Computed values

According to vdW-DF2, AgSnSb (space group P3m1) (+1% biaxial strain in the (0001) plane) has a density of states within about 0.2 eV of the Fermi energy of 0.546 states/eV per atom, a Fermi-surface average of vF of 6.800 10⁵ m/s, an E_strain of 0.365 meV/atom and a ⟨σ∥⟩ (tension positive) of 0.292 GPa.